DFT results

According to r²SCAN, hexagonal SnFe3 (+1% uniaxial strain along [1-100], other dimensions held) has an average nearest-neighbor distance of 2.546 angstrom, a minimum first-shell distance around Sn of 2.746 angstrom and a maximum first-shell Sn–neighbour separation r_max of 2.792 angstrom.
According to HSE06+D3, CH4 in I-43m (at 0.5 GPa) has an average nearest-neighbor distance of 1.088 angstrom, a minimum first-shell distance around C of 1.088 angstrom and a maximum first-shell C–neighbour separation r_max of 1.088 angstrom.
At the GGA-PBEsol level, trigonal AlGa3N2P2 in P3m1 (+1.5% uniaxial strain along [11-20], other dimensions held) shows an average nearest-neighbor distance of 2.052 angstrom, a minimum first-shell distance around P of 2.264 angstrom and a maximum first-shell P–neighbour separation r_max of 2.358 angstrom.
At the r²SCAN level, wurtzite ZnO (+3.6% shear strain between [1-100] and [11-20]) shows an average nearest-neighbor distance of 1.975 angstrom, a minimum first-shell distance around Zn of 1.975 angstrom and a maximum first-shell Zn–neighbour separation r_max of 1.980 angstrom.
According to r²SCAN, tetragonal GeSi6C in P-42m (on the lattice of SnSi6C) has an average nearest-neighbor distance of 2.187 angstrom and an average Ge-site bond length (4 nearest neighbors) of 2.406 angstrom.
According to r²SCAN, Ti2Mo in Fmmm (on the lattice of V2Mo) has an average nearest-neighbor distance of 2.544 angstrom and an average Ti-site bond length (14 nearest neighbors) of 2.818 angstrom.
At the r²SCAN level, cubic Al2Pd in Fm-3m (+2.25% shear strain between [110] and [001]) shows an average nearest-neighbor distance of 2.546 angstrom, a minimum first-shell distance around Pd of 2.546 angstrom and a maximum first-shell Pd–neighbour separation r_max of 2.567 angstrom.
According to r²SCAN, rhombohedral GaLaO3 in R-3c (+3.6% uniaxial strain along [1-100], other dimensions held) has an average nearest-neighbor distance of 2.077 angstrom, a minimum first-shell distance around La of 2.426 angstrom and a maximum first-shell La–neighbour separation r_max of 2.456 angstrom.
At the r²SCAN level, cubic Au6BSn2 in Fm-3m (on the lattice of Ni6BSn2) shows an average nearest-neighbor distance of 2.119 angstrom and an average distance from the Au site to its first coordination shell of 1.962 angstrom.
According to r²SCAN, monoclinic Ga2MgSe2Te2 in C2 (+2% biaxial strain in the (100) plane, other dimensions held) has an average nearest-neighbor distance of 2.530 angstrom, a minimum first-shell distance around Mg of 2.632 angstrom and a maximum first-shell Mg–neighbour separation r_max of 2.832 angstrom.
According to r²SCAN, ZnTiGa2 in P4/mmm (on the lattice of MgTiGa2) has an average nearest-neighbor distance of 2.819 angstrom and an average Zn-site bond length (12 nearest neighbors) of 2.840 angstrom.
According to r²SCAN, Al2MgO4 spinel (-3% biaxial strain in the (110) plane, other dimensions held) has an average nearest-neighbor distance of 1.877 angstrom, a minimum first-shell distance around O of 1.873 angstrom and a maximum first-shell O–neighbour separation r_max of 1.899 angstrom.